Formula & Case & Method & Remark & Result \\
\hline
gaseous Pt(MeCp)Me3 & name: trimethyl(methylcyclopentadienyl)platinum & r2SCAN-D4//ωB97X-D3(BJ) & not checked against measurements & ionization energy without geometry relaxation 7.60 eV; adiabatic ionization potential 7.25 eV; EA_ad (rearranged anion structure) 0.35 eV; E(neutral) − E(anion) at the rearranged anion geometry 2.54 eV \\
gaseous WHF & name: fluorohydridotungsten & ωB97M-V//ωB97X-D3(BJ) & not checked against measurements & ionization energy without geometry relaxation 8.48 eV; adiabatic ionization potential 8.26 eV; vertical electron affinity 1.13 eV \\
gaseous Ge(tBu)Cl3 & name: (tert-butyl)trichlorogermane & PBE0-D3(BJ)//ωB97X-D3(BJ) & not checked against measurements & ionization energy without geometry relaxation 10.10 eV; adiabatic ionization potential 9.27 eV; adiabatic electron affinity (EA_a) 1.24 eV; vertical photodetachment energy of the anion 2.85 eV \\
gaseous Se(SiMe3) & name: (trimethylsilyl)selenium & PBE0-D3(BJ)//ωB97X-D3(BJ) & not checked against measurements & ionization energy without geometry relaxation 8.56 eV; adiabatic ionization potential 8.37 eV; vertical electron affinity 2.14 eV; adiabatic electron affinity (EA_a) 2.37 eV; vertical photodetachment energy of the anion 2.57 eV \\
gaseous AlEt & name: ethylaluminium & PBE0-D3(BJ)//ωB97X-D3(BJ) & - & ionization energy without geometry relaxation 7.43 eV; adiabatic ionization potential 7.33 eV \\
gaseous MgMe & name: methylmagnesium & ωB97M-V//ωB97X-D3(BJ) & not checked against measurements & ionization energy without geometry relaxation 6.55 eV; adiabatic ionization potential 6.53 eV; vertical electron affinity 0.80 eV; adiabatic electron affinity (EA_a) 0.87 eV; vertical photodetachment energy of the anion 0.85 eV \\
gaseous HfCpH2 & name: (cyclopentadienyl)dihydridohafnium & CCSD(T)//ωB97X-D3(BJ) & not checked against measurements & ionization energy without geometry relaxation 6.64 eV; adiabatic ionization potential 6.37 eV; vertical electron affinity 0.40 eV \\
gaseous AlCl3(py) & name: trichloro(pyridine)aluminium & PBE0-D3(BJ)//ωB97X-D3(BJ) & not checked against measurements & ionization energy without geometry relaxation 10.04 eV; adiabatic ionization potential 9.58 eV; vertical electron affinity 0.96 eV; adiabatic electron affinity (EA_a) 1.44 eV; vertical photodetachment energy of the anion 1.76 eV \\
gaseous Rh(dmae)2 & name: bis(2-dimethylaminoethoxo)rhodium & r2SCAN-D4//ωB97X-D3(BJ) & not checked against measurements & ionization energy without geometry relaxation 6.23 eV; adiabatic ionization potential 6.13 eV; adiabatic electron affinity (EA_a) 0.24 eV; vertical photodetachment energy of the anion 0.49 eV \\
gaseous Ti(SiH3)(OMe)3 & name: trimethoxo(silyl)titanium & r2SCAN-D4//ωB97X-D3(BJ) & not checked against measurements & ionization energy without geometry relaxation 8.16 eV; adiabatic ionisation energy to the rearranged cation 6.53 eV; adiabatic electron affinity (EA_a) 0.65 eV; vertical photodetachment energy of the anion 1.33 eV \\
gaseous GaMe2(nPr) & name: dimethyl(propyl)gallium & B2GP-PLYP-D3(BJ)//ωB97X-D3(BJ) & - & ionization energy without geometry relaxation 9.00 eV \\
gaseous PH2(SiMe3) & name: (trimethylsilyl)phosphine & r2SCAN-D4//ωB97X-D3(BJ) & not checked against measurements & ionization energy without geometry relaxation 8.89 eV; adiabatic ionization potential 8.11 eV \\
gaseous C6H5Cl & name: chlorobenzene & r2SCAN-D4//ωB97X-D3(BJ) & this method's mean absolute error is over its lab check's limit & ionization energy without geometry relaxation 8.94 eV \\
gaseous GeMe(NH2)2 & name: diamido(methyl)germanium & ωB97M-V//ωB97X-D3(BJ) & not checked against measurements & ionization energy without geometry relaxation 7.05 eV; adiabatic ionization potential 5.85 eV; vertical electron affinity 0.59 eV; adiabatic electron affinity (EA_a) 1.40 eV; vertical photodetachment energy of the anion 2.25 eV \\
gaseous GePhCl3 & name: trichloro(phenyl)germane & B2GP-PLYP-D3(BJ)//ωB97X-D3(BJ) & not checked against measurements & ionization energy without geometry relaxation 9.79 eV; adiabatic ionization potential 9.49 eV; adiabatic electron affinity (EA_a) 1.27 eV; vertical photodetachment energy of the anion 3.06 eV \\
gaseous Si(NHMe) & name: (methylamido)silicon & PBE0-D3(BJ)//ωB97X-D3(BJ) & not checked against measurements & ionization energy without geometry relaxation 6.82 eV; adiabatic ionization potential 6.76 eV \\